DFT results

Al4CuRu [P4/mmm] (+1.5% equibiaxial strain in (110), other strain components zero) was studied in GGA-PBEsol, where its average nearest-neighbour interatomic distance equals 2.540 Å, its smallest first-neighbour distance of ruthenium equals 2.535 Å and its first-shell Ru bond distance (max.) equals 2.736 Å. AlAsInSb [Pmm2] (using the InGaAsSb cell parameters) was studied in GGA-PBE, where its average nearest-neighbour interatomic distance equals 2.656 Å and its ⟨d⟩ from the Al site to its 4 NNs equals 2.592 Å. MnMoN2 [P-6m2] (using the WMoN2 cell parameters) was studied in GGA-PBE, where its average nearest-neighbour interatomic distance equals 2.158 Å and its ⟨d⟩ from the Mn site to its 6 NNs equals 2.277 Å. Within GGA-PBE, a 2D slab of Ge2P3Si (biaxial strain ε∥ = +4.5%) is found to have an average nearest-neighbour interatomic distance of 2.369 Å, a geometric thickness (center to center of the outermost atoms) of 4.735 Å, a smallest first-neighbour distance of germanium of 2.395 Å and a first-shell Ge bond distance (max.) of 2.549 Å. Within GGA-PBE, theta-Al2O3 (+4.5% equibiaxial strain in (001), other strain components zero) is found to have an average nearest-neighbour interatomic distance of 1.837 Å, a smallest first-neighbour distance of oxygen of 1.792 Å and a first-shell O bond distance (max.) of 2.100 Å. MoNbW [Fmm2] (+3.6% equibiaxial strain in (001), other strain components zero) was studied in GGA-PBEsol, where its average nearest-neighbour interatomic distance equals 2.748 Å, its smallest first-neighbour distance of niobium equals 2.816 Å and its first-shell Nb bond distance (max.) equals 2.858 Å. Within GGA-PBEsol, Ta2TiVC4 [C2/m] (+2.4% uniaxial strain along [010], other dimensions held) is found to have an average nearest-neighbour interatomic distance of 2.156 Å, a smallest first-neighbour distance of tantalum of 2.187 Å and a first-shell Ta bond distance (max.) of 2.220 Å. Within GGA-PBEsol, κ-AlCCo3 (using the MgCo3C cell parameters) is found to have an average nearest-neighbour interatomic distance of 2.019 Å and a ⟨d⟩ from the Al site to its 12 NNs of 2.637 Å. Al8Ni2PtRu [C2] (strained +3.38% in shear between [010] and [100]) was studied in GGA-PBE, where its average nearest-neighbour interatomic distance equals 2.522 Å, its smallest first-neighbour distance of ruthenium equals 2.500 Å and its first-shell Ru bond distance (max.) equals 2.610 Å. Within rev-vdW-DF2, WHfS4 [P3m1] (on the lattice of WHfSe4) is found to have an average nearest-neighbour interatomic distance of 2.507 Å and a ⟨d⟩ from the S site to its 3 NNs of 2.507 Å. Within GGA-PBEsol, MnTe [P63/mmc] (+3.6% biaxial strain in the (0001) plane, other dimensions held) is found to have an average nearest-neighbour interatomic distance of 2.862 Å, a smallest first-neighbour distance of tellurium of 2.849 Å and a first-shell Te bond distance (max.) of 2.903 Å. Hf3N7Ti4 [R-3m] (+1.6% equibiaxial strain in (0001), other strain components zero) was studied in GGA-PBE, where its average nearest-neighbour interatomic distance equals 2.207 Å, its smallest first-neighbour distance of titanium equals 2.168 Å and its first-shell Ti bond distance (max.) equals 2.213 Å. AgF2Li [R-3m] (uniaxially strained by -3% along [1-100], zero transverse strain) was studied in GGA-PBE, where its average nearest-neighbour interatomic distance equals 2.028 Å, its smallest first-neighbour distance of fluorine equals 2.012 Å and its first-shell F bond distance (max.) equals 2.076 Å. Within GGA-PBE, NbP2Ta [C2] (+1% equibiaxial strain in (010), other strain components zero) is found to have an average nearest-neighbour interatomic distance of 2.550 Å, a smallest first-neighbour distance of niobium of 2.550 Å and a first-shell Nb bond distance (max.) of 2.569 Å. CaCdF4 [R-3m] (+2.25% equibiaxial strain in (10-10), other strain components zero) was studied in GGA-PBE, where its average nearest-neighbour interatomic distance equals 2.392 Å, its smallest first-neighbour distance of fluorine equals 2.388 Å and its first-shell F bond distance (max.) equals 2.444 Å. Within GGA-PBEsol, a 2D slab of As2S3Sb2Te3 is found to have an average nearest-neighbour interatomic distance of 2.665 Å, a geometric thickness (center to center of the outermost atoms) of 7.188 Å, a lattice parameter a of 3.915 Å, a b lattice parameter of 6.778 Å and a ⟨d⟩ from the As site to its 6 NNs of 2.745 Å. Fe2MnNi9 [P4/mmm] (+1.6% equibiaxial strain in (001), other strain components zero) was studied in GGA-PBEsol, where its average nearest-neighbour interatomic distance equals 2.478 Å, its smallest first-neighbour distance of manganese equals 2.511 Å and its first-shell Mn bond distance (max.) equals 2.515 Å. MoN2Ti [R-3m] (using the ZrTiN2 cell parameters) was studied in GGA-PBEsol, where its average nearest-neighbour interatomic distance equals 2.176 Å and its ⟨d⟩ from the Mo site to its 6 NNs equals 2.227 Å. Within GGA-PBEsol, Na6O8SnW [P2] (+2.4% equibiaxial strain in (001), other strain components zero) is found to have an average nearest-neighbour interatomic distance of 2.103 Å, a smallest first-neighbour distance of oxygen of 1.845 Å and a first-shell O bond distance (max.) of 2.438 Å. Within r2SCAN meta-GGA, Al3In3N5P [P3m1] (+2.4% equibiaxial strain in (0001), other strain components zero) is found to have an average nearest-neighbour interatomic distance of 2.029 Å, a smallest first-neighbour distance of phosphorus of 2.433 Å and a first-shell P bond distance (max.) of 2.597 Å. BeGa2O4 [P2_1/m] (+3.6% equibiaxial strain in (001), other strain components zero) was studied in GGA-PBE, where its average nearest-neighbour interatomic distance equals 1.787 Å, its smallest first-neighbour distance of gallium equals 1.849 Å and its first-shell Ga bond distance (max.) equals 1.940 Å. O5SnW [Pmn2_1] (uniaxially strained by -3.6% along [001], zero transverse strain) was studied in GGA-PBEsol, where its average nearest-neighbour interatomic distance equals 1.871 Å, its smallest first-neighbour distance of oxygen equals 1.773 Å and its first-shell O bond distance (max.) equals 2.032 Å. Within GGA-PBEsol, BaCaSi4 [C222_1] (+2.25% equibiaxial strain in (010), other strain components zero) is found to have an average nearest-neighbour interatomic distance of 2.676 Å, a smallest first-neighbour distance of barium of 3.280 Å and a first-shell Ba bond distance (max.) of 4.070 Å. Within GGA-PBE, AlIn3O6 [Cm] (using the Ga3AlO6 cell parameters) is found to have an average nearest-neighbour interatomic distance of 1.947 Å and an average distance from the In site to its first coordination shell of 2.084 Å. NbSe8W3 [P-6m2] (using the NbW3S8 cell parameters) was studied in rev-vdW-DF2, where its average nearest-neighbour interatomic distance equals 2.522 Å and its ⟨d⟩ from the Se site to its 3 NNs equals 2.522 Å. Within GGA-PBE, KBBF (BBe2F2KO3) (-2.25% equibiaxial strain in (0001), other strain components zero) is found to have an average nearest-neighbour interatomic distance of 1.598 Å, a smallest first-neighbour distance of beryllium of 1.544 Å and a first-shell Be bond distance (max.) of 1.615 Å. Within GGA-PBEsol, Ga2Na6Zn [C2/m] (using the Na6ZnSn2 cell parameters) is found to have an average nearest-neighbour interatomic distance of 2.932 Å and an average distance from the Ga site to its first coordination shell of 2.467 Å. Within GGA-PBEsol, GaN2W [P6_3/mmc] (using the FeWN2 cell parameters) is found to have an average nearest-neighbour interatomic distance of 2.103 Å and a ⟨d⟩ from the Ga site to its 6 NNs of 2.094 Å. Within r2SCAN meta-GGA, Ag3KSe2 [C2/m] (+3% equibiaxial strain in (010), other strain components zero) is found to have an average nearest-neighbour interatomic distance of 2.783 Å, a smallest first-neighbour distance of silver of 2.620 Å and a first-shell Ag bond distance (max.) of 3.245 Å. Within GGA-PBE, BMn3 [Cmcm] (using the Re3B cell parameters) is found to have an average nearest-neighbour interatomic distance of 2.187 Å and a ⟨d⟩ from the Mn site to its 2 NNs of 2.194 Å. Zn [I-43d] was studied in r2SCAN meta-GGA, where its average nearest-neighbour interatomic distance equals 2.657 Å, its lattice parameter a equals 5.681 Å and its ⟨d⟩ from the Zn site to its 8 NNs equals 2.657 Å. Within GGA-PBE, Fe3Ni2Pt [P4/mmm] (using the Fe3PtPd2 cell parameters) is found to have an average nearest-neighbour interatomic distance of 2.655 Å and a ⟨d⟩ from the Ni site to its 12 NNs of 2.668 Å.